Computed values

Within r2SCAN+rVV10, the reaction SiHCl* → SiCl* + H* (decomposition of an adsorbed fragment; the group's H moves to a surface Ge atom that is bonded to its site) bridging neighbouring atoms of two dimers in one row (Ge and Ge) on otherwise clean Si(001)-(2×1) with a Ge top layer (surface cell area 2.36 nm²) is found to have a zero-point correction to the activation barrier (from the start of the path) of -0.09 eV. The etch step (*O)SiF3 + HCl(g) + H2O(g) → *OH + H2O(g) + SiClF3(g) (HCl breaking the last Si-O back bond, with H2O as the proton's relay; once the site has reacted with 1 HF) on hydroxylated α-quartz SiO2(0001) (9.7 geminal silanols/nm²) (1.44 nm² supercell) was studied in r2SCAN+rVV10 (remark: a proton is already shared or passed in the adsorbed state), where its zero-point correction to the activation barrier (from the adsorbed state) equals 0.05 eV and its zero-point correction to the co-adsorption energy of both molecules before reaction equals 0.19 eV. Within r2SCAN+rVV10, the etch step (*Si)SiCl3 → *SiCl + SiCl2(g) (SiCl2 leaving; once the site has reacted with 2 HCl) on dimer-reconstructed Si(100)-(2×1) surface with each dimer atom capped by one H (surface unit cell of 1.18 nm²) is found to have a zero-point correction to the activation barrier of -0.05 eV and a zero-point correction to the reaction energy (to the separated products) of -0.07 eV. Within r2SCAN+rVV10, the reaction PH3(g) → PH2* + H* (dissociative adsorption) at the two atoms of one dimer (bare Ge and bare Ge) on otherwise Cl-passivated Ge(001)-2×1 surface (surface cell area 2.56 nm²) is found to have a zero-point correction to the activation barrier (from the adsorbed state) of -0.11 eV, a zero-point correction to the transition-state energy (relative to the separated reactants) of -0.02 eV, a zero-point correction to the adsorption energy before reaction of 0.10 eV and a zero-point correction to the reaction energy (from the separated reactants to the product) of 0.05 eV.